Computed values

Calculations on Mo3Al in No. 223 (Cr3Si-type structure, in shear on (001) along [010], other stresses relaxed) with DFT (r2SCAN) yield a strain along the plane normal under 21% shear of 1.4 %, a strain along the plane normal under 24.5% shear of 1.9 %, a strain along the plane normal under 28% shear of 2.5 %, a strain along the plane normal under 31.5% shear of 3.2 %, a strain along the plane normal under 35% shear of 4.0 % and a strain along the plane normal under 38.5% shear of 4.8 %.
Calculations on one N2 molecule in amorphous phase of HfAl2O5 (at one cell's bottleneck, in a ring of 3 Al, 2 Hf and 5 O atoms, centred 1.62 Å from the nearest atom of the undisturbed glass, closest contact N to O 2.20 Å) with r2SCAN+rVV10 (remark: a learned potential made the glass; bonds of the glass change; for the intact gas, which may also react with the glass) yield a length of the diffusive jump over the energy barrier of 4.2 angstrom, a largest net host-atom displacement for the hop across the barrier of 0.8 angstrom, a barrier height of that single hop above the higher of its two minima, at coarser numerical settings of 0.56 eV and an ETS − E(deeper site) for that single hop at coarser settings of 1.68 eV.
Calculations on the etch step (*Si)(*SiH)2Si• + BCl3(g) → (*Si)(*SiH)2SiCl + BCl2(g) (the dangling bond taking Cl from BCl3) on H/Si(110) at a coverage of one H on every top-layer Si atom (1.25 nm² cell) with HSE06-D3(BJ)//r2SCAN+rVV10 with a CCSD(T) cluster correction (remark: not checked against measurements) yield an adsorption energy of the pre-reaction complex (negative if exothermic) of -0.33 eV, a reaction energy ΔEr (free reactants → free products) of 0.86 eV, an adsorbed product complex energy with respect to the isolated reactants of 0.60 eV and a desorption energy E_des of the volatile product of 0.26 eV.
Calculations on dissolved V in NbC in Fm-3m (rich limits set by the pure elements or spontaneous vacancies, ignoring other compounds) with DFT (r2SCAN) (remark: this method missed its lab check; this route is in doubt) yield an equilibrium activation energy Q for diffusion via Nb vacancies in the Nb-rich limit, measured from its lowest-energy site of 7.53 eV and an equilibrium activation energy Q for diffusion via Nb vacancies in the C-rich limit, measured from its lowest-energy site of 7.47 eV.
Calculations on the Ti-O bond-breaking step in the wet etch of Ti(OSiH3)2(OH)-OSiH3 (cluster model of Ti silicate) by aqueous H2O2 (O-O bond retained) (3 further explicit waters, etchant at 1 mol/L, a path on which the metal first binds the new group) with ωB97M-V/SMD//B3LYP-D4 (remark: this method missed its lab check; the metal has fewer neighbors than in many solids, so may react far more easily than its film; the metal may hold too few waters; ωB97M-V's barriers on metals are below measured ones; forms with a further bridge, which can be much lower, were left out) yield a gas-phase electronic term ΔE‡_gas of the Gibbs energy of activation at 25 °C of -52.6 kJ mol⁻¹, an implicit solvation contribution to the free energy barrier at 25 °C of 28.6 kJ mol⁻¹, a zero-point correction to the Gibbs free energy barrier at 25 °C of 0.4 kJ mol⁻¹, a thermal enthalpy term ΔH‡_therm of the Gibbs energy of activation at 25 °C of -6.9 kJ mol⁻¹ and an entropy correction (-TΔS) to the Gibbs activation energy at 25 °C of 75.3 kJ mol⁻¹.
Calculations on the recoil ejection of W from the surface of tungsten (110) (clean starting surface, added oxygen coverage 7.1 nm⁻²) (kick along the outward normal to the W atom, which has 10 W-W and 2 W-O bonds to the surface and lies 1.15 Å below the highest atom, 0.85 nm² cell at 0 K) with r2SCAN molecular dynamics (remark: this method missed its lab check on differences between elements' cohesive energies; the free atom's calculated spin isn't the real one's; it probably has to squeeze past another atom) yield a minimum recoil energy for ejection of 13.5 eV and a threshold recoil energy / frozen-atom removal energy of 1.19.
With optB88-vdW//rev-vdW-DF2, we obtain for the reaction Ir(MeCp)(cod)* → Ir(MeCp)* + cod* on Ir(111) precovered with 5.0 O per nm² (1.61 nm² cell, cod: 1,5-cyclooctadiene) (remark: the same calculation in rev-vdW-DF2 missed its lab check on clean surfaces' barriers; the barrier may be too high, as the path starts above the reactants' lowest state; DFT didn't follow the whole path) an intrinsic activation energy of the surface step, from the adsorbed reactant of 2.31 eV and a transition-state energy relative to the gas-phase reactant of 0.66 eV.
Calculations on an O atom (bonded to 3 Ga; 2.66 Å from the defect) at an O vacancy holding one H (charge +1; as H on metal; the missing O was bonded to 3 Ga; nearest metals Ga at 1.9 Å, Ga at 2.0 Å, Ga at 2.3 Å, Ga at 3.4 Å and Ga at 3.4 Å) in amorphous gallium-zinc oxide (5:1 Ga:Zn) with DFT (r2SCAN) (remark: such values missed their lab check; a learned potential made the glass) yield a ¹⁷O quadrupolar coupling constant C_Q of 5.50 MHz and a ηQ of 0.18.
With G0W0@ωB97X-D3(BJ)//ωB97X-D3(BJ), we obtain for gaseous InOCl (name: chlorooxoindium) (remark: not checked against measurements) a binding energy of occupied level 8, counted from the highest, with levels of like energy grouped of 28.3 eV.
With TASK on r2SCAN geometries, we obtain for AlAs (space group F-43m) doped with 3.4×10²⁰ cm⁻³ Cd occupying 1.56% of the Al sublattice (periodic array of neutral dopants, at the undoped r2SCAN lattice, no spin-orbit coupling) (remark: not checked against measurements; its carriers are neither clearly free nor bound; the valence band edge is ill-defined) a ΔE on doping of the lowest split VBM level of -0.201 eV, a spectral weight of the lowest sublevel of the split valence band edge of 28 %, a doping shift ΔEv of the second-lowest-energy component of the split VB edge of 0.127 eV and a VBM spectral weight (second split component from the bottom) of 70 %.
Calculations on Al(CH3)2Cl(ads) → Al(CH3)2(ads) + Cl(ads) on acac-precovered (2.4 nm⁻²) Al/Ni-terminated NiAl(110) (1.64 nm² cell, acac: acetylacetonate) with harmonic transition-state theory on optB88-vdW//rev-vdW-DF2 (remark: the same calculation in rev-vdW-DF2 missed its lab check on clean surfaces' barriers; the saddle has no imaginary mode on a rigid slab; may be too fast, as any rise to the separated fragments isn't counted) yield a log10 of the forward rate constant in s⁻¹ at 200 °C of 12.5, a log10 of the forward rate constant in s⁻¹ at 300 °C of 12.6, a log10 of the forward rate constant in s⁻¹ at 400 °C of 12.6 and a common logarithm of the reaction probability per surface collision from the gas phase at 300 °C, layer blocking not included of 0.0.
With HSE06-D3(BJ)//r2SCAN+rVV10, we obtain for the etch step (*Ge)2(*GeH)Ge(SH) + HF(g) + H2O(g) → (*Ge)2GeF(SH) + *GeH2 + H2O(g) (HF breaking the Ge-Ge dimer bond, with H2O as the proton's relay) on Ge(100)-(2×1):H,SH in which every dimer carries one SH and one H and every SH sits on the same side of the row (at a site where one Ge atom starts bonded to S at 2.26, Ge at 2.45, Ge at 2.46, Ge at 2.50 Å, 1.28 nm² cell) (remark: r2SCAN+rVV10 missed its lab check on barriers) an intrinsic barrier from the adsorbed state of 1.66 eV, a transition state energy with respect to the separated reactants of 0.61 eV and a reverse barrier from the adsorbed products of 1.12 eV.